Crystal, Symmetry, Functional, Formation energy per atom [eV atom⁻¹]
MgAu2Ga, P63/mmc, r²SCAN, -0.44
Co1 I1 O6 Rh1, #163, r²SCAN, -0.67
C10H22O2Sn, #2, r2SCAN+rVV10, -0.28
Cu2 Hf1 Na2 Se4, #12, r²SCAN, -1.07
Li2 Ni1 Si3, #194, r²SCAN, -0.34
FrK2Yb(PO4)2, P-3m1, r²SCAN, -2.72
Ga1 Pt5 Zr1, #123, r²SCAN, -0.91
Li4Cu3MnO8, R-3m, r2SCAN+U, -1.50
Cl6 Fe2 I1, #15, r2SCAN+U+rVV10, -0.82
LiMgPaS4, Imma, r²SCAN, -1.71
N3 Sc2 V4 Zn3, #15, r²SCAN, -1.00
Pd8Au3, C2/m, r²SCAN, -0.06